DFT results

Ag4InF7 (space group P-1) by DFT (r2SCAN) => F 2p PDOS per atom integrated over occupied states 5.6, centroid of the occupied F 2p PDOS (E_VBM = 0) -3.97 eV
RbVSbI₆ (space group P312, No. 149) by r2SCAN+U+rVV10 => Rb 4p PDOS per atom integrated over occupied states 6.0, centroid of the occupied Rb 4p PDOS (E_VBM = 0) -10.67 eV, V 3d PDOS per atom integrated over occupied states 3.7, centroid of the occupied V 3d PDOS (E_VBM = 0) -0.83 eV, Sb 5s PDOS per atom integrated over occupied states 2.0, centroid of the occupied Sb 5s PDOS (E_VBM = 0) -8.41 eV
La₂O₂(CO₃) (space group Ama2, No. 40) by DFT (r2SCAN) => O 2p PDOS per atom integrated over occupied states 4.7, centroid of the occupied O 2p PDOS (E_VBM = 0) -2.15 eV
Ca4Rh3H12 (space group Im-3m) by DFT (r2SCAN) => Rh 4d PDOS per atom integrated over occupied states 8.6, centroid of the occupied Rh 4d PDOS (EF = 0) -3.60 eV, H 1s PDOS per atom integrated over occupied states 1.3, centroid of the occupied H 1s PDOS (EF = 0) -6.01 eV
Cs₃Cd₂PuBr₉ (space group P3̄m1, No. 164) by r2SCAN+U => Cs 5p PDOS per atom integrated over occupied states 6.0, centroid of the occupied Cs 5p PDOS (EF = 0) -9.90 eV, Cd 4d PDOS per atom integrated over occupied states 10, centroid of the occupied Cd 4d PDOS (EF = 0) -10.03 eV, Pu 6d PDOS per atom integrated over occupied states 1.7, Pu 5f PDOS per atom integrated over occupied states 5.7
K₂TcI₄Cl₂ (space group C2/m, No. 12) by r2SCAN+rVV10 => K 3p PDOS per atom integrated over occupied states 6.0, centroid of the occupied K 3p PDOS (E_VBM = 0) -13.14 eV, Tc 4d PDOS per atom integrated over occupied states 5.4, centroid of the occupied Tc 4d PDOS (E_VBM = 0) -3.05 eV, I 5p PDOS per atom integrated over occupied states 5.4, centroid of the occupied I 5p PDOS (E_VBM = 0) -1.68 eV
Y₂FeC₄ (space group Ibam, No. 72) by DFT (r2SCAN) => Y 4d PDOS per atom integrated over occupied states 1.8, centroid of the occupied Y 4d PDOS (EF = 0) -3.69 eV, Fe 3d PDOS per atom integrated over occupied states 6.8, centroid of the occupied Fe 3d PDOS (EF = 0) -2.10 eV, C 2p PDOS per atom integrated over occupied states 3.2, centroid of the occupied C 2p PDOS (EF = 0) -4.74 eV
Sc₅RuRh₄ (space group P4/mmm, No. 123) by DFT (r2SCAN) => Sc 3d PDOS per atom integrated over occupied states 1.8, centroid of the occupied Sc 3d PDOS (EF = 0) -2.37 eV, Ru 4d PDOS per atom integrated over occupied states 7.6, centroid of the occupied Ru 4d PDOS (EF = 0) -1.88 eV, Rh 4d PDOS per atom integrated over occupied states 8.4, centroid of the occupied Rh 4d PDOS (EF = 0) -2.71 eV
HfZr₂PdCu₂Al₃ (space group Amm2, No. 38) by DFT (r2SCAN) => Cu 3d PDOS per atom integrated over occupied states 9.6, centroid of the occupied Cu 3d PDOS (EF = 0) -3.54 eV, Al 3p PDOS per atom integrated over occupied states 2.5, centroid of the occupied Al 3p PDOS (EF = 0) -2.87 eV
YAl2Sn (space group P4/mmm) by DFT (r2SCAN) => Sn 5p PDOS per atom integrated over occupied states 2.6, centroid of the occupied Sn 5p PDOS (EF = 0) -3.55 eV
ErIrGa (space group Pnma, No. 62) by DFT (r2SCAN) => Ga 4p PDOS per atom integrated over occupied states 2.2, centroid of the occupied Ga 4p PDOS (EF = 0) -3.27 eV
Sc₂PtGa₃ (space group P3m1, No. 156) by DFT (r2SCAN) => Ga 4p PDOS per atom integrated over occupied states 2.4, centroid of the occupied Ga 4p PDOS (EF = 0) -3.03 eV